Computed values

Compound	Symmetry	System	Functional	Calculated energy gap between occupied and unoccupied states [eV]
Sn2Ge3Si7	#8	neutral vacant Sn site (Va_Sn) (next to 4 Si), calculated in a cell of 36 atoms	DFT (PBEsol)	0.000